Calculated properties

DFT-r2SCAN predicts that the neutral sulfur vacancy (next to 2 Re and 1 Ta) in TaReS2Te2 [No. 44] (24-atom cell) has an average outward displacement of the defect's nearest neighbors of -0.047 Å and a maximum host-atom displacement Δr_max of 0.153 Å.

PBE+D3(BJ) gives the neutral iodine vacancy (site 3 of 4) in plumbous iodide [No. 186] (36-atom cell) an average outward displacement of the defect's nearest neighbors of -0.273 Å and a maximum host-atom displacement Δr_max of 0.283 Å.

DFT-PBEsol gives the neutral chlorine vacancy in rock-salt NaCl [No. 225] (54-atom cell) an average outward displacement of the defect's nearest neighbors of -0.002 Å and a maximum host-atom displacement Δr_max of 0.002 Å.

DFT-PBE predicts that a neutral Zn vacancy (site 4 of 7) in CdZn11 [Pmm2] (24-atom cell) has an average outward displacement of the defect's nearest neighbors of -0.051 Å and a maximum host-atom displacement Δr_max of 0.106 Å.